{"compound": "TlBaScBr6", "space_group": "P-1", "method": "DFT-r2SCAN", "r2SCAN-calculated ε_inf": 3.87}
{"compound": "antiperovskite Ca3PbO", "space_group": "Pm-3m", "method": "DFT-r2SCAN", "r2SCAN-calculated ε_inf": 18.79}
{"compound": "KSrTaO4", "space_group": "I4mm", "method": "DFT-r2SCAN", "r2SCAN-calculated ε_inf": 3.86}
{"compound": "Ga2SiAs2", "space_group": "Imm2", "method": "DFT-r2SCAN", "r2SCAN-calculated ε_inf": 11.85}
{"compound": "(H3O)ReO4", "space_group": "P41", "method": "DFT-r2SCAN", "r2SCAN-calculated ε_inf": 2.80}
{"compound": "ZrOSe", "space_group": "R-3m", "method": "DFT-r2SCAN", "r2SCAN-calculated ε_inf": 7.56}
{"compound": "KTlCl2", "space_group": "P4/mmm", "method": "DFT-r2SCAN", "r2SCAN-calculated ε_inf": 3.30}
{"compound": "Na2AgAs", "space_group": "Cmcm", "method": "DFT-r2SCAN", "r2SCAN-calculated ε_inf": 9.65}
{"compound": "MgTiF6 (magnesium fluorotitanate)", "space_group": "Fm-3m", "method": "DFT-r2SCAN", "r2SCAN-calculated ε_inf": 2.14}
{"compound": "Co2UO6", "space_group": "P-31m", "method": "DFT-r2SCAN", "r2SCAN-calculated ε_inf": 10.10}
{"compound": "SrBeSbH", "space_group": "P3m1", "method": "DFT-r2SCAN", "r2SCAN-calculated ε_inf": 8.58}
{"compound": "ZnC4O4 (zinc squarate)", "space_group": "C2/m", "method": "DFT-r2SCAN", "r2SCAN-calculated ε_inf": 3.66}
{"compound": "NaAlSe2", "space_group": "Pna21", "method": "DFT-r2SCAN", "r2SCAN-calculated ε_inf": 4.24}
{"compound": "NaZr2N3", "space_group": "Immm", "method": "DFT-r2SCAN", "r2SCAN-calculated ε_inf": 8.79}
{"compound": "RbSr(CO3)F", "space_group": "P-6m2", "method": "DFT-r2SCAN", "r2SCAN-calculated ε_inf": 2.31}
{"compound": "In3AsSe3", "space_group": "R3m", "method": "DFT-r2SCAN", "r2SCAN-calculated ε_inf": 8.32}
{"compound": "HgAlS2", "space_group": "Pbam", "method": "DFT-r2SCAN", "r2SCAN-calculated ε_inf": 6.15}
{"compound": "KSbH2", "space_group": "C2", "method": "DFT-r2SCAN", "r2SCAN-calculated ε_inf": 3.85}
{"compound": "RbSn2Br5", "space_group": "I4/mcm", "method": "DFT-r2SCAN", "r2SCAN-calculated ε_inf": 4.65}
{"compound": "Zn2TiO4", "space_group": "P4122", "method": "DFT-r2SCAN", "r2SCAN-calculated ε_inf": 4.86}
{"compound": "lambda-lanthanum orthoborate", "method": "DFT-r2SCAN", "r2SCAN-calculated ε_inf": 3.58}
{"compound": "LiClF2", "space_group": "C2", "method": "DFT-r2SCAN", "r2SCAN-calculated ε_inf": 2.49}
{"compound": "Rb2AuAs", "space_group": "Cmcm", "method": "DFT-r2SCAN", "r2SCAN-calculated ε_inf": 6.15}
{"compound": "LiAgHgI4", "space_group": "I-4", "method": "DFT-r2SCAN", "r2SCAN-calculated ε_inf": 4.57}